Calculated properties

| compound | case | method | remark | result |
|---|---|---|---|---|
| gaseous AlH2(CF3) | name: dihydrido(trifluoromethyl)aluminium | binary-encounter-Bethe (BEB) theory on Hartree-Fock orbitals with an ωB97M-V threshold | not checked against measurements | electron-impact ionization rate coefficient (Maxwellian electrons, kT = 2 eV) 7.3e-17 m³/s; electron-impact ionization rate coefficient (Maxwellian electrons, kT = 3 eV) 7.8e-16 m³/s; electron-impact ionization rate coefficient (Maxwellian electrons, kT = 5 eV) 6.4e-15 m³/s; electron-impact ionization rate coefficient (Maxwellian electrons, kT = 10 eV) 4e-14 m³/s |
| gaseous WO2F2 | name: difluorodioxotungsten | binary-encounter-Bethe (BEB) theory on G0W0 levels//ωB97X-D3(BJ) | not checked against measurements | electron-impact ionization rate coefficient (Maxwellian electrons, kT = 2 eV) 4.9e-17 m³/s; electron-impact ionization rate coefficient (Maxwellian electrons, kT = 3 eV) 6.6e-16 m³/s; electron-impact ionization rate coefficient (Maxwellian electrons, kT = 5 eV) 6.3e-15 m³/s; electron-impact ionization rate coefficient (Maxwellian electrons, kT = 10 eV) 4.4e-14 m³/s |
| gaseous SiMe2(OH)2 | name: dihydroxydimethylsilane | binary-encounter-Bethe (BEB) theory on G0W0 levels//ωB97X-D3(BJ) | not checked against measurements | electron-impact ionization rate coefficient (Maxwellian electrons, kT = 2 eV) 1.6e-16 m³/s; electron-impact ionization rate coefficient (Maxwellian electrons, kT = 3 eV) 1.7e-15 m³/s; electron-impact ionization rate coefficient (Maxwellian electrons, kT = 5 eV) 1.4e-14 m³/s; electron-impact ionization rate coefficient (Maxwellian electrons, kT = 10 eV) 8.2e-14 m³/s |
| gaseous Ru(MeCp)(dmpd) | name: (2,4-dimethylpentadienyl)(methylcyclopentadienyl)ruthenium | binary-encounter-Bethe (BEB) theory on Hartree-Fock orbitals with an ωB97M-V threshold | not checked against measurements | electron-impact ionization rate coefficient (Maxwellian electrons, kT = 2 eV) 2.3e-15 m³/s; electron-impact ionization rate coefficient (Maxwellian electrons, kT = 3 eV) 1.2e-14 m³/s; electron-impact ionization rate coefficient (Maxwellian electrons, kT = 5 eV) 6.2e-14 m³/s |
| gaseous Ru(C2H4)(CO)3 | name: tricarbonyl(ethylene)ruthenium | binary-encounter-Bethe (BEB) theory on G0W0 levels//ωB97X-D3(BJ) | not checked against measurements | electron-impact ionization rate coefficient (Maxwellian electrons, kT = 2 eV) 8.2e-16 m³/s; electron-impact ionization rate coefficient (Maxwellian electrons, kT = 3 eV) 5.2e-15 m³/s; electron-impact ionization rate coefficient (Maxwellian electrons, kT = 5 eV) 2.9e-14 m³/s; electron-impact ionization rate coefficient (Maxwellian electrons, kT = 10 eV) 1.4e-13 m³/s |
| gaseous MgCp(NCO) | name: (cyclopentadienyl)(isocyanato)magnesium | binary-encounter-Bethe (BEB) theory on G0W0 levels//ωB97X-D3(BJ) | not checked against measurements | electron-impact ionization rate coefficient (Maxwellian electrons, kT = 2 eV) 5.3e-16 m³/s; electron-impact ionization rate coefficient (Maxwellian electrons, kT = 3 eV) 4e-15 m³/s; electron-impact ionization rate coefficient (Maxwellian electrons, kT = 5 eV) 2.5e-14 m³/s; electron-impact ionization rate coefficient (Maxwellian electrons, kT = 10 eV) 1.3e-13 m³/s |
| gaseous Hf(iPr)(OMe)3 | name: isopropyltrimethoxohafnium | binary-encounter-Bethe (BEB) theory on G0W0 levels//ωB97X-D3(BJ) | not checked against measurements | electron-impact ionization rate coefficient (Maxwellian electrons, kT = 2 eV) 8.3e-16 m³/s; electron-impact ionization rate coefficient (Maxwellian electrons, kT = 3 eV) 6.2e-15 m³/s; electron-impact ionization rate coefficient (Maxwellian electrons, kT = 5 eV) 3.9e-14 m³/s; electron-impact ionization rate coefficient (Maxwellian electrons, kT = 10 eV) 2e-13 m³/s |
| gaseous NiH(dmap) | name: (1-dimethylamino-2-propoxo)hydridonickel | binary-encounter-Bethe (BEB) theory on G0W0 levels//ωB97X-D3(BJ) | not checked against measurements | electron-impact ionization rate coefficient (Maxwellian electrons, kT = 2 eV) 5.1e-16 m³/s; electron-impact ionization rate coefficient (Maxwellian electrons, kT = 3 eV) 3.9e-15 m³/s; electron-impact ionization rate coefficient (Maxwellian electrons, kT = 5 eV) 2.5e-14 m³/s; electron-impact ionization rate coefficient (Maxwellian electrons, kT = 10 eV) 1.4e-13 m³/s |
| gaseous Sn(CF3) | name: (trifluoromethyl)tin | binary-encounter-Bethe (BEB) theory on G0W0 levels//ωB97X-D3(BJ) | not checked against measurements | electron-impact ionization rate coefficient (Maxwellian electrons, kT = 2 eV) 5.7e-16 m³/s; electron-impact ionization rate coefficient (Maxwellian electrons, kT = 3 eV) 3.1e-15 m³/s; electron-impact ionization rate coefficient (Maxwellian electrons, kT = 5 eV) 1.5e-14 m³/s; electron-impact ionization rate coefficient (Maxwellian electrons, kT = 10 eV) 6.5e-14 m³/s |
| gaseous CF3CO | name: trifluoroacetyl radical | binary-encounter-Bethe (BEB) theory on G0W0 levels//ωB97X-D3(BJ) | not checked against measurements | electron-impact ionization rate coefficient (Maxwellian electrons, kT = 2 eV) 4.4e-17 m³/s; electron-impact ionization rate coefficient (Maxwellian electrons, kT = 3 eV) 4.6e-16 m³/s; electron-impact ionization rate coefficient (Maxwellian electrons, kT = 5 eV) 4.2e-15 m³/s; electron-impact ionization rate coefficient (Maxwellian electrons, kT = 10 eV) 3.2e-14 m³/s |
| gaseous OsO2F2 | name: difluorodioxoosmium | binary-encounter-Bethe (BEB) theory on G0W0 levels//ωB97X-D3(BJ) | not checked against measurements | electron-impact ionization rate coefficient (Maxwellian electrons, kT = 2 eV) 7.2e-17 m³/s; electron-impact ionization rate coefficient (Maxwellian electrons, kT = 3 eV) 8e-16 m³/s; electron-impact ionization rate coefficient (Maxwellian electrons, kT = 5 eV) 7.1e-15 m³/s; electron-impact ionization rate coefficient (Maxwellian electrons, kT = 10 eV) 4.8e-14 m³/s |
| gaseous Mo(CO)2(CNMe) | name: dicarbonyl(methyl isocyanide)molybdenum | binary-encounter-Bethe (BEB) theory on G0W0 levels//ωB97X-D3(BJ) | not checked against measurements | electron-impact ionization rate coefficient (Maxwellian electrons, kT = 2 eV) 2.1e-15 m³/s; electron-impact ionization rate coefficient (Maxwellian electrons, kT = 3 eV) 9.9e-15 m³/s; electron-impact ionization rate coefficient (Maxwellian electrons, kT = 5 eV) 4.3e-14 m³/s; electron-impact ionization rate coefficient (Maxwellian electrons, kT = 10 eV) 1.7e-13 m³/s |